{"compound": "Ir2VO7", "space_group": "P21/c", "method": "r2SCAN+rVV10", "ΔHf [eV per atom]": -1.43}
{"compound": "ZnZrN₂", "space_group": "P6₃mc", "method": "r²SCAN", "ΔHf [eV per atom]": -1.12}
{"compound": "ZrMo2Be2C4", "space_group": "R-3m", "method": "r²SCAN", "ΔHf [eV per atom]": -0.37}
{"compound": "Rh₃V₂O₁₀", "space_group": "P-42₁m", "method": "r2SCAN+rVV10", "ΔHf [eV per atom]": -1.70}
{"compound": "BaVSe₄", "space_group": "P31c", "method": "r²SCAN", "ΔHf [eV per atom]": -1.24}
{"compound": "MnBe₂Sb", "space_group": "P3m1", "method": "r2SCAN+rVV10", "ΔHf [eV per atom]": -0.16}
{"compound": "Co4GeSi", "space_group": "Pmn21", "method": "r²SCAN", "ΔHf [eV per atom]": -0.14}
{"compound": "RaOs2O6", "space_group": "P-1", "method": "r²SCAN", "ΔHf [eV per atom]": -1.66}
{"compound": "Au₂Ga₂SiO₄", "space_group": "P1", "method": "r²SCAN", "ΔHf [eV per atom]": -1.75}
{"compound": "CoZn2Sn", "space_group": "P42/mnm", "method": "PBEsol", "ΔHf [eV per atom]": -0.02}
{"compound": "Mg4SnB2", "space_group": "Cm", "method": "r²SCAN", "ΔHf [eV per atom]": -0.14}
{"compound": "Sc2IrO5", "space_group": "P-1", "method": "r²SCAN", "ΔHf [eV per atom]": -2.60}
{"compound": "Zr₃PtB₃", "space_group": "Cmcm", "method": "r²SCAN", "ΔHf [eV per atom]": -0.95}
{"compound": "VMnNi₂Sb₂", "space_group": "F-43m", "method": "r²SCAN", "ΔHf [eV per atom]": -0.32}
{"compound": "AgCuPdO₂", "space_group": "P2", "method": "r²SCAN", "ΔHf [eV per atom]": -0.46}
{"compound": "Mo₂Be₁₇", "space_group": "R-3m", "method": "r²SCAN", "ΔHf [eV per atom]": -0.14}
{"compound": "Pd₈Si", "space_group": "Pbcm", "method": "r²SCAN", "ΔHf [eV per atom]": -0.26}
{"compound": "AuTaSe", "space_group": "C2/m", "method": "r2SCAN+rVV10", "ΔHf [eV per atom]": -0.46}
{"compound": "ScIn4N5", "space_group": "Pnnm", "method": "r²SCAN", "ΔHf [eV per atom]": -0.44}
{"compound": "Cu₂RuO₄", "space_group": "Imm2", "method": "r²SCAN", "ΔHf [eV per atom]": -0.88}
{"compound": "NaSrSb", "space_group": "P6₃/mmc", "method": "r2SCAN+rVV10", "ΔHf [eV per atom]": -0.97}
{"compound": "BaIr2O5", "space_group": "Imma", "method": "r²SCAN", "ΔHf [eV per atom]": -1.47}
{"compound": "YMoO₄", "space_group": "P-1", "method": "r²SCAN", "ΔHf [eV per atom]": -2.86}
{"compound": "Cu₅AlTe₄", "space_group": "P-42m", "method": "r²SCAN", "ΔHf [eV per atom]": -0.05}
{"compound": "monoclinic Bi₂O₃", "method": "r²SCAN", "ΔHf [eV per atom]": -1.28, "expt.": "formation enthalpy = -577 kJ/mol (298 K)"}
{"compound": "ScIr5SnB3", "space_group": "Pmc21", "method": "r²SCAN", "ΔHf [eV per atom]": -0.45}
{"compound": "YScMnNiIr", "space_group": "P2/c", "method": "r²SCAN", "ΔHf [eV per atom]": -0.57}
{"compound": "NiGe₂O₅", "space_group": "Pmn2₁", "method": "r2SCAN+U", "ΔHf [eV per atom]": -1.71}
{"compound": "LiMgHf₂Ir₂AlSn", "space_group": "R3m", "method": "r2SCANh", "ΔHf [eV per atom]": -0.83}
{"compound": "CaMn₂GeN₄", "space_group": "I-42m", "method": "r²SCAN", "ΔHf [eV per atom]": -0.62}
{"compound": "Pb2TcO4", "space_group": "P42/mbc", "method": "r²SCAN", "ΔHf [eV per atom]": -1.44}
{"compound": "V₂Pd₅Cu", "space_group": "Cmmm", "method": "r²SCAN", "ΔHf [eV per atom]": -0.26}